Calculated properties

Compound, Case, Method, Remark, "Gibbs energy of the fourth transition state relative to the separated reactants (2 H transfers, 25 °C) [kJ/mol]"
breaking of the silicon-silicon bond in Si(SiH3)F2-SiH3 (a molecular model of silicon) by the HF2⁻ ion in water, "3 additional explicit water molecules, 1 M etchant, associative mechanism", ωB97M-V/C-PCM//B3LYP-D4, "this method missed its lab check; in ωB97M-V/SMD it lies below a neighboring minimum, so is no barrier from that side", 27.6